Formula; Case; Functional; Remark; Result
breithauptite (NiSb); -; DFT (PBEsol); not checked against measurements; "squared Drude plasma frequency (ħω_p)² along a 42.7 eV²; square of the intraband plasma energy along the c axis 36.0 eV²"
pair of neutral Ru and Cs atoms in vacuum; lowest-energy electronic solution found, interaction potential in units of the bare nucleus–nucleus Coulomb energy; scalar-relativistic r2SCAN; not checked against measurements; V(r)/[Z₁Z₂e²/(4πε₀r)] at a separation of 2.4 Å -5.26e-05
pair of neutral Be and Re atoms in vacuum; lowest-energy state found, classical scattering from the repulsive branch, Be incident on Re at rest, as a function of laboratory energy; scalar-relativistic r2SCAN; not checked against measurements; "stopping cross section due to elastic nuclear collisions at 105 eV 21.8 eV Å²; stopping cross section due to elastic nuclear collisions at 315 eV 36.9 eV Å²; stopping cross section due to elastic nuclear collisions at 1048 eV 57.8 eV Å²; stopping cross section due to elastic nuclear collisions at 3145 eV 76.6 eV Å²"
one Pt atom on defect-free freestanding single-layer 1H-MoTe2; -; rev-vdW-DF2 on r2SCAN+rVV10 geometries; "not checked against measurements; a trap on the path costs more to leave"; penetration barrier through the sheet from the landing site 0.87 eV